DFT results

An O atom (bonded to 2 In, 1 Ga and 1 Zn; 2.87 Å from the defect) at an O vacancy holding two H (charge +2; as one H on metal and a hydroxyl; the missing O was bonded to 2 Ga and 1 Zn; nearest metals Ga at 1.9 Å, Ga at 1.9 Å, Zn at 2.6 Å, In at 3.6 Å and Ga at 3.8 Å) in low-density a-InGaZnO4 (ρ = 5.24 g/cm³) was studied in r2SCAN meta-GGA (remark: such values missed their lab check; a learned potential made the glass), where its nuclear quadrupole coupling constant C_Q of ¹⁷O equals -2.33 MHz and its η (EFG) equals 0.61.